Calculated properties

Q: What does r2SCAN+rVV10 give for Cs4BiSbCl12 (space group R3m)?
A: The mass density is 3.76 g cm⁻³, the signed distance to the hull of all other phases (positive above) is 24 meV atom⁻¹ and the cohesive energy (E_coh) is 3.06 eV atom⁻¹.

Task: estimate the DFT-PBE result for orthorhombic Sc2Sn (space group Pnma, orthorhombic).
Answer: mass density 4.99 g cm⁻³, signed distance to the hull of all other phases (positive above) 31 meV atom⁻¹, cohesive energy (E_coh) 4.38 eV atom⁻¹ and N(E_F) 0.90 per eV per atom

Task: estimate the r2SCAN+rVV10 result for monoclinic CaBi2I4 (space group P2_1/m, monoclinic).
Answer: mass density 5.55 g cm⁻³, signed distance to the hull of all other phases (positive above) 31 meV atom⁻¹ and cohesive energy (E_coh) 2.83 eV atom⁻¹

Task: estimate the DFT (r2SCAN) result for rhombohedral U5BP2S2 (space group R-3m, rhombohedral).
Answer: mass density 10.18 g cm⁻³ and N(E_F) 0.74 per eV per atom

Task: estimate the DFT (r2SCAN) result for Rb2NaInP2 (space group Ibam).
Answer: mass density 3.51 g cm⁻³, signed distance to the hull of all other phases (positive above) -65 meV atom⁻¹ and cohesive energy (E_coh) 2.54 eV atom⁻¹

Task: estimate the DFT (r2SCAN) result for rhombohedral CaAl2P2 (space group R-3m, rhombohedral).
Answer: mass density 2.42 g cm⁻³, signed distance to the hull of all other phases (positive above) 29 meV atom⁻¹ and cohesive energy (E_coh) 4.09 eV atom⁻¹

Task: estimate the DFT (r2SCAN) result for AgIn2S3I (space group Cm).
Answer: mass density 4.68 g cm⁻³, signed distance to the hull of all other phases (positive above) 33 meV atom⁻¹ and cohesive energy (E_coh) 3.15 eV atom⁻¹

Q: What does DFT (r2SCAN) give for TiN (space group P63/mmc)?
A: The mass density is 5.35 g cm⁻³, the signed distance to the hull of all other phases (positive above) is 70 meV atom⁻¹, the cohesive energy (E_coh) is 6.61 eV atom⁻¹ and the N(E_F) is 0.37 per eV per atom.
Experimentally, TiN (Fm-3m) has a density of 5.43 g/cm³ (theoretical density) and a cohesive energy of 305 kcal/mol.

Q: What does r2SCAN+D4 give for Bi2O2S (space group Cmce)?
A: The mass density is 9.05 g cm⁻³ and the signed distance to the hull of all other phases (positive above) is -38 meV atom⁻¹.

Q: What does r2SCAN+rVV10 give for monoclinic YCF (space group C2/m, monoclinic)?
A: The mass density is 4.79 g cm⁻³, the signed distance to the hull of all other phases (positive above) is 55 meV atom⁻¹, the cohesive energy (E_coh) is 6.56 eV atom⁻¹ and the N(E_F) is 0.17 per eV per atom.

Task: estimate the DFT (r2SCAN) result for Nb2Mn2FeB2 (space group Pmmn).
Answer: mass density 7.19 g cm⁻³, signed distance to the hull of all other phases (positive above) 34 meV atom⁻¹, cohesive energy (E_coh) 5.65 eV atom⁻¹ and N(E_F) 0.37 per eV per atom

Q: What does r2SCAN+U give for monoclinic Tl3MoBr5 (space group C2/m, monoclinic)?
A: The mass density is 5.63 g cm⁻³.